Computed values

Crystal & Case & Theory & Remark & E$_{th}$ (thermochemical, 0 K) [eV] \\
\hline
the gas-phase ion-pair formation e⁻ + TaCl5(PMe3) → TaCl4(PMe3)⁺ + Cl⁻ + e⁻ & - & r²SCAN-D4//ωB97X-D3(BJ) & not checked against measurements & 6.55 \\
gas-phase dissociative ionization e⁻ + Al(NEt2) → Al + NEt2⁺ (rearranged) + 2 e⁻ & - & B2GP-PLYP-D3(BJ)//ωB97X-D3(BJ) & not checked against measurements & 8.77 \\
gas-phase dissociative ionization e⁻ + IrMe2 → IrMe + CH3⁺ + 2 e⁻ & - & CCSD(T)//ωB97X-D3(BJ) & not checked against measurements & 12.41 \\
gas-phase dissociative electron attachment e⁻ + AsHPh → AsH⁻ + Ph & - & r²SCAN-D4//ωB97X-D3(BJ) & not checked against measurements & 1.91 \\
the gas-phase ion-pair formation e⁻ + W(CF3)F5 → WF5⁻ + CF3⁺ + e⁻ & - & PBE0-D3(BJ)//ωB97X-D3(BJ) & not checked against measurements & 8.52 \\
gas-phase dissociative electron attachment e⁻ + TaCl4(dmae) → TaCl3(dmae)⁻ + Cl & dmae: 2-dimethylaminoethoxo & PBE0-D3(BJ)//ωB97X-D3(BJ) & not checked against measurements & 2.99 \\
the gas-phase dissociative ionization e⁻ + AlEtCl → AlCl + C2H5⁺ + 2 e⁻ & - & ωB97M-V//ωB97X-D3(BJ) & not checked against measurements & 9.08 \\
gas-phase electron-impact dissociative ionization ZrCl$_{2}$(OH) + e⁻ → OH⁺ + ZrCl$_{2}$ + 2e⁻ & - & CCSD(T)//ωB97X-D3(BJ) & not checked against measurements & 18.70 \\
the gas-phase ion-pair formation e⁻ + MoO2(OH)2 → MoO2(OH)⁺ + OH⁻ + e⁻ & - & CCSD(T)//ωB97X-D3(BJ) & not checked against measurements; some of this molecule's thresholds have a large triples correction & 11.75 \\
gas-phase dissociative ionization e⁻ + Nb(vinyl)F4 → Nb(vinyl)F3⁺ (rearranged) + F + 2 e⁻ & - & r²SCAN-D4//ωB97X-D3(BJ) & not checked against measurements & 12.74 \\
gas-phase electron-impact dissociative ionization TiF$_{2}$(OH) + e⁻ → OH⁺ + TiF$_{2}$ + 2e⁻ & - & CCSD(T)//ωB97X-D3(BJ) & not checked against measurements & 18.28 \\
appearance of F⁺ from gaseous WF$_{4}$(NH$_{2}$) under electron impact (co-products: WF$_{3}$(NH$_{2}$) + 2 e⁻) & - & ωB97M-V//ωB97X-D3(BJ) & not checked against measurements & 22.68 \\
the gas-phase dissociative ionization e⁻ + OsOCl4 → OsOCl3 + Cl⁺ + 2 e⁻ & - & PBE0-D3(BJ)//ωB97X-D3(BJ) & not checked against measurements & 15.31 \\
CF$_{3}$-loss channel in gas-phase electron ionization of (CF$_{3}$CO)$_{2}$O yielding 2 electrons and CF$_{3}$C(O)OCO⁺ as loosely associated fragments & parent molecule: trifluoroacetic anhydride & ωB97M-V//ωB97X-D3(BJ) & - & 11.14 \\
the gas-phase dissociative electron attachment e⁻ + WCl5(SMe2) → WCl4(SMe2) + Cl⁻ & - & ωB97M-V//ωB97X-D3(BJ) & not checked against measurements & -1.10 \\
gas-phase dissociative ionization e⁻ + AlMe2(dmp) → AlMe2 + dmp⁺ (rearranged) + 2 e⁻ & dmp: 3-dimethylaminopropyl & B2GP-PLYP-D3(BJ)//ωB97X-D3(BJ) & not checked against measurements & 9.26 \\
electron-induced loss of a singly charged chlorine cation from gas-phase AlCl₂(NCO) leaving neutral AlCl(NCO) and 2 free electrons & - & ωB97M-V//ωB97X-D3(BJ) & not checked against measurements & 18.09 \\
electron-impact production of F⁺ from gaseous SeF with neutral Se and 2 free electrons in the final state & - & PBE0-D3(BJ)//ωB97X-D3(BJ) & not checked against measurements & 20.82 \\
gas-phase ion-pair formation e⁻ + SbMe3 → SbMe2⁺ + CH3⁻ + e⁻ & - & CCSD(T)//ωB97X-D3(BJ) & not checked against measurements & 9.93 \\
appearance of H⁺ from gaseous InH$_{2}$ under electron impact (co-products: InH + 2 e⁻) & - & ωB97M-V//ωB97X-D3(BJ) & not checked against measurements & 14.90 \\
e + Mo(CF$_{3}$)Cl$_{5}$ → CF$_{3}$ + MoCl$_{5}$+ + 2e (dissociative ionization, gas phase) & - & r²SCAN-D4//ωB97X-D3(BJ) & not checked against measurements & 9.40 \\
electron-induced dipolar dissociation of gaseous BH$_{2}$F into F⁻ and BH$_{2}$⁺ & - & r²SCAN-D4//ωB97X-D3(BJ) & not checked against measurements & 12.37 \\
the gas-phase dissociative ionization e⁻ + ZrF4(NMe3) → ZrF4⁺ + NMe3 + 2 e⁻ & - & PBE0-D3(BJ)//ωB97X-D3(BJ) & not checked against measurements & 14.73 \\
gas-phase dissociative electron attachment e⁻ + Mo(NMe2) → Mo⁻ + NMe2 & - & CCSD(T)//ωB97X-D3(BJ) & not checked against measurements & 1.54 \\